crystal  symmetry  system  theory  remark  result
BaIr2Ge2  Fddd  -  r²SCAN  -  Ir quadrupolar coupling constant C_Q (absolute value) 197 MHz; highest pure quadrupole resonance frequency of iridium 108 MHz
K2NpSnBr8  P2/m  -  r2SCAN+rVV10  -  net magnetic moment μ 0.25 Bohr magnetons per atom
RbAgI4  C2/m  -  r2SCAN+rVV10 shifted to the HSE06 gap  -  589 nm absorption coefficient due to k-conserving transitions 4.8 per μm
TiMnIr2  P4/mmm  -  r2SCAN+SOC  -  magnetic anisotropy constant K 0.10 MJ/m³; magnetocrystalline anisotropy energy 0.036 meV per magnetic atom
YSc2N3  P-3m1  vacant N site (VN), site 1b at 0 0 0.5  DD-RSH-CAM  -  (3+/2+) thermodynamic transition level above the valence band edge 0.08 eV; (3+/2+) thermodynamic transition level below the conduction band edge 0.84 eV
Hf3Fe2Au  P4/mmm  -  r²SCAN  -  mean spins by Hirshfeld partitioning (Fe) 1.42 μB
TlAgRhF6  P312  -  r²SCAN  -  hull distance 54 meV per atom; cohesive energy E_c 3.45 eV per atom; volumetric mass density 5.43 g cm⁻³; formation energy per atom including spin-orbit coupling -1.687 eV per atom
CuGaBrCl3  P1  -  r2SCAN+rVV10  -  square root of the a-axis mean-square displacement of Cu at 298 K 0.190 Å; rms displacement of Cu along the b axis at 298 K 0.182 Å; rms displacement of Cu along c at 298 K 0.178 Å; square root of the a-axis mean-square displacement of Ga at 298 K 0.141 Å; rms displacement of Ga along the b axis at 298 K 0.139 Å; rms displacement of Ga along c at 298 K 0.129 Å
Ag2SnTeSe2  Cmc21  -  GW (G₀W₀@HSE06)  -  theoretical energy gap 1.07 eV
Mg14NbBi  P-6m2  -  r²SCAN  -  number of electrons per f.u. not assigned to any atom 0.31
Pt2Ag13  P-1  -  r²SCAN  -  V_zz(Pt) -3.03 ×10²¹ V/m²; platinum electric field gradient (EFG) asymmetry parameter 0.66
Cu3Ca on amorphous SiO2  -  -  r²SCAN  a learned potential made the glass; the effective work function missed its lab check  W_sep (unrelaxed) 1.880 J/m²
orthorhombic YAlO3 (001)/bixbyite Dy2O3 (110) stack  -  -  r2SCAN+rVV10  -  interface dipole (ID) 1.37 eV
monoclinic BiSe2 (10-1)/tetragonal Ba2PbO4 (001)  -  -  r2SCAN+rVV10 with HSE06 band edges  -  barrier height for holes going from BiSe2 to Ba2PbO4 1.56 eV; barrier height for electrons going from Ba2PbO4 to BiSe2 -0.16 eV
Ca2Sc2Si2O  I4/mmm  positive charge carriers (holes)  HSE06+SOC  -  thermoelectric power at 900 K and a carrier density of 1e+18 cm⁻³ 17 uV/K; thermoelectric power at 900 K and a carrier density of 1e+19 cm⁻³ 19 uV/K; thermoelectric power at 900 K and a carrier density of 1e+20 cm⁻³ 40 uV/K; thermoelectric power at 900 K and a carrier density of 1e+21 cm⁻³ 54 uV/K
Sc2Mo3O12  Pbcn  O interstitial (O(i)), in the growth that favours it most  r2SCAN with HSE06 band edges  -  formation energy E_f of the defect with charge +2 for a Fermi level at the top of the valence band 0.50 eV; formation energy E_f of the defect with charge +1 for a Fermi level at the top of the valence band 1.02 eV